1. scheelite-type VYO4, yttrium on the vanadium site (Y_{V}): r²SCAN with HSE06 band edges (remark: further charges may be stable) emission width at 300 K (electron capture at charge -1) 0.62 eV
2. PdB2O4 (I-42d), sulfur-for-oxygen substitution (SO), 16e Wyckoff site, (x, y, z) = (0.07, 0.66, 0.25): r²SCAN with HSE06 band edges emission width at 300 K (electron capture at charge +1) 0.42 eV
3. TaLi7O6 (R3), chlorine-for-oxygen substitution (ClO), site 9b, x/a = 0.06, y/b = 0.35, z/c = 0.93: r²SCAN with HSE06 band edges emission width at 300 K (hole capture at charge 0) 0.75 eV
4. Sr2PO3N (Pnma), strontium vacancy (VSr), crystallographic site 4c, frac. coords. [0.16, 0.25, 0.58]: r²SCAN with HSE06 band edges emission width at 300 K (electron capture at charge -1) 0.74 eV
5. MgGeN2 (Cm), germanium vacancy (VGe), on the 2a site, fractional coordinates 0.75, 0, 0.27: r²SCAN with HSE06 band edges (remark: further charges may be stable) emission width at 300 K (hole capture at charge -1) 0.61 eV
6. 2H-MoTe2 (P63/mmc), I on Te's site: HSE06 emission width at 300 K (hole capture at charge 0) 0.23 eV
7. monoclinic Al2Y4O9, nitrogen-for-oxygen substitution (NO), 4e Wyckoff site, (x, y, z) = (0.11, 0.74, 0.54): r²SCAN with HSE06 band edges emission width at 300 K (electron capture at charge 0) 0.75 eV
8. Cu10Te4S13 (Cm), chlorine-for-sulfur substitution (ClS), site 4b, x/a = 0.37, y/b = 0.37, z/c = 0.52: r²SCAN with HSE06 band edges (remark: further charges may be stable) emission width at 300 K (hole capture at charge -1) 0.17 eV
9. high-temperature clinoenstatite (MgSiO3), magnesium vacancy (VMg), 4e Wyckoff site, (x, y, z) = (0, 0.74, 0.25): r²SCAN with HSE06 band edges emission width at 300 K (electron capture at charge -1) 0.86 eV
10. CaSiB2O6 (R-3), calcium vacancy (VCa): r²SCAN with HSE06 band edges emission width at 300 K (electron capture at charge -1) 0.95 eV
11. wolframite-type NbScO4, chlorine-for-oxygen substitution (ClO), 4g site at (0.24, 0.11, 0.59): HSE06 (remark: further charges may be stable) emission width at 300 K (hole capture at charge 0) 0.68 eV
12. chalcopyrite ZnSiAs2 (I-42d), chromium-for-zinc substitution (CrZn): r²SCAN with HSE06 band edges emission width at 300 K (hole capture at charge -1) 0.19 eV
13. fergusonite LaNbO4 (C2/c), La on Nb's site: r²SCAN with HSE06 band edges (remark: further charges may be stable) emission width at 300 K (electron capture at charge -1) 0.77 eV
14. VBiCa2O6 (Cmc21), fluorine-for-oxygen substitution (F_{O}), site 8b, x/a = 0.15, y/b = 0.5, z/c = 0.75: r²SCAN with HSE06 band edges (remark: further charges may be stable) emission width at 300 K (hole capture at charge 0) 0.67 eV
15. KY3F10 (Fm-3m), interstitial F: r²SCAN with HSE06 band edges emission width at 300 K (electron capture at charge 0) 0.87 eV
16. ordered Hf0.75Ti0.25O2 (P-1), oxygen vacancy (VO), crystallographic site 2i, (x, y, z) = (0.43, 0.66, 0.92): DD-RSH-CAM (remark: further charges may be stable) emission width at 300 K (hole capture at charge +1) 0.74 eV